DFT results

With r²SCAN+rVV10, we obtain for the reaction Si-O + NH3 → Si-NH2 + H-O of one molecule with one Si-O bond in amorphous CaMgSi2O6 network (breaking one 1.7 Å bond, chosen for its low saddle-point energy, between an attacked Si with 5 O ligands and a leaving O linking 2 Si at an angle of 126°) (remark: a learned potential made the glass; other bonds change too) a ZPE correction to the energy of the unreacted molecule next to the bond (relative to the free gas and bare glass) of 0.17 eV and a zero-point contribution to the energy of reaction (referenced to the isolated molecule and pristine glass) of 0.15 eV.
With r²SCAN+rVV10, we obtain for the reaction Si-O + H2S → Si-SH + H-O of one molecule with one Si-O bond in amorphous SiO2 with one OH group to six Si (modelled as Si36O75H6) (at one 1.63 Å bond picked for a low transition state, with the attacked Si bonded to 4 O, and the leaving O to 2 Si at an angle of 136° to the bond) (remark: the glass is a bond-switching model) a ZPE correction to the energy of the unreacted molecule next to the bond (relative to the free gas and bare glass) of 0.08 eV, a change in zero-point energy from the isolated gas molecule and empty glass to the transition state of -0.01 eV and a zero-point contribution to the energy of reaction (referenced to the isolated molecule and pristine glass) of 0.14 eV.
With r²SCAN+rVV10, we obtain for the reaction Zn-O + H2 → Zn-H + H-O of one molecule with one Zn-O bond in amorphous InGaZnO4 network (one reaction site chosen for a low transition state: 1.97 Å bond, attacked Zn 4-fold coordinated by O, leaving O linked to 2 Zn and 2 In, making angles of 84°, 113° and 166° with the bond) (remark: a learned potential made the glass) a ZPE correction to the energy of the unreacted molecule next to the bond (relative to the free gas and bare glass) of 0.12 eV.
With r²SCAN+rVV10, we obtain for the reaction Si-Si + CH3OH → Si-OCH3 + H-Si of one molecule with one Si-Si bond in amorphous SiC:H dielectric whose H atomic fraction is 42% (represented by Si40C44H60) (one typical site, d(Si–Si) = 2.38 Å, attacked Si bound to 3 C + 1 Si, leaving Si to 3 C + 1 Si, ∠(attacked–leaving–neighbor) = 97°, 109°, 115°) (remark: the glass is a bond-switching model) a ZPE correction to the energy of the unreacted molecule next to the bond (relative to the free gas and bare glass) of 0.02 eV.
With r²SCAN+rVV10, we obtain for the reaction Si-O + CH3OH → Si-OCH3 + H-O of one molecule with one Si-O bond in amorphous Zn2SiO4 network (at a 1.65 Å scissile bond chosen as representative, where the attacked silicon has 4 O ligands and the leaving oxygen binds 1 Si and 2 Zn at 90° and 161° to the bond) (remark: a learned potential made the glass; other bonds change too; includes a lasting rearrangement of the glass) a ZPE correction to the energy of the unreacted molecule next to the bond (relative to the free gas and bare glass) of 0.15 eV.
With r²SCAN+rVV10, we obtain for the reaction Sn-O + CH3OH → Sn-OCH3 + H-O of one molecule with one Sn-O bond in amorphous SnO2 (at one 1.92 Å bond picked for a low transition state, with the attacked Sn bonded to 6 O, and the leaving O to 2 Sn at an angle of 140° to the bond) (remark: a learned potential made the glass; other bonds change too) a ZPE correction to the energy of the unreacted molecule next to the bond (relative to the free gas and bare glass) of 0.11 eV.
Calculations on the reaction Ge-Se + H2 → Ge-H + H-Se of one molecule with one Ge-Se bond in amorphous GeSe network (at a typical Ge–Se–Ge linkage of 109°, breaking bond 2.52 Å, target Ge bonded to 3 Se, leaving Se to 2 Ge) with r²SCAN+rVV10 (remark: a learned potential made the glass; includes a lasting rearrangement of the glass) yield a ZPE correction to the energy of the unreacted molecule next to the bond (relative to the free gas and bare glass) of 0.10 eV.
Calculations on the reaction Si-N + H2 → Si-H + H-N of one molecule with one Si-N bond in hydrogenated amorphous SiCN with 21 atomic percent hydrogen (simulated as Si46N32C26H28) (attack at Si bearing 3 N and 1 C, one 1.81 Å bond chosen as representative, leaving N attached to 3 Si with its other bonds 113° and 121° from it) with r²SCAN+rVV10 (remark: the glass is a bond-switching model; other bonds change too; this glass's gap and easiest reactions may be those of defects) yield a ZPE correction to the energy of the unreacted molecule next to the bond (relative to the free gas and bare glass) of 0.13 eV, a change in zero-point energy from the isolated gas molecule and empty glass to the transition state of 0.12 eV and a zero-point contribution to the energy of reaction (referenced to the isolated molecule and pristine glass) of 0.31 eV.
With r²SCAN+rVV10, we obtain for the reaction As-Se + NH3 → As-NH2 + H-Se of one molecule with one As-Se bond in amorphous As2Se3 network (at one 2.43 Å bond selected for low transition-state and product energies, attacked As coordinated by 3 Se, leaving Se by 2 As, As–Se–As angle 91°) (remark: a learned potential made the glass) a ZPE correction to the energy of the unreacted molecule next to the bond (relative to the free gas and bare glass) of 0.08 eV, a change in zero-point energy from the isolated gas molecule and empty glass to the transition state of -0.07 eV and a zero-point contribution to the energy of reaction (referenced to the isolated molecule and pristine glass) of -0.03 eV.
With r²SCAN+rVV10, we obtain for the reaction Si-O + HBr → Si-Br + H-O of one molecule with one Si-O bond in borophosphosilicate glass with three B and two P to 14 Si (modelled as Si28B6P4O75) (at one 1.6 Å bond picked for a low product, with the attacked Si bonded to 4 O, and the leaving O to 1 B and 1 Si at an angle of 140° to the bond) (remark: the glass is a bond-switching model) a ZPE correction to the energy of the unreacted molecule next to the bond (relative to the free gas and bare glass) of 0.04 eV and a zero-point contribution to the energy of reaction (referenced to the isolated molecule and pristine glass) of 0.16 eV.
With r²SCAN+rVV10, we obtain for the reaction Si-O + H2S → Si-SH + H-O of one molecule with one Si-O bond in fluorinated silica glass (SiOF) at 7 at.% F (simulated as Si36F8O68) (at a typical Si–O–Si linkage of 168°, breaking bond 1.61 Å, target Si bonded to 4 O, leaving O to 2 Si) (remark: the glass is a bond-switching model) a ZPE correction to the energy of the unreacted molecule next to the bond (relative to the free gas and bare glass) of 0.10 eV and a zero-point contribution to the energy of reaction (referenced to the isolated molecule and pristine glass) of 0.14 eV.
Calculations on the reaction Si-O + HCl → Si-Cl + H-O of one molecule with one Si-O bond in borosilicate glass with an atomic ratio B:Si = 4:15 (modeled as Si30B8O72) (at a typical Si–O–Si linkage of 144°, breaking bond 1.61 Å, target Si bonded to 4 O, leaving O to 2 Si) with r²SCAN+rVV10 (remark: the glass is a bond-switching model) yield a ZPE correction to the energy of the unreacted molecule next to the bond (relative to the free gas and bare glass) of 0.05 eV and a zero-point contribution to the energy of reaction (referenced to the isolated molecule and pristine glass) of 0.14 eV.
Calculations on the reaction S-S + HCl → S-Cl + H-S of one molecule with one S-S bond in amorphous GeS2 network (chosen typical bond 2.06 Å, attacked S 1×S + 1×Ge, leaving S 1×S + 1×Ge at 95° to the bond) with r²SCAN+rVV10 (remark: a learned potential made the glass) yield a ZPE correction to the energy of the unreacted molecule next to the bond (relative to the free gas and bare glass) of 0.04 eV and a zero-point contribution to the energy of reaction (referenced to the isolated molecule and pristine glass) of 0.05 eV.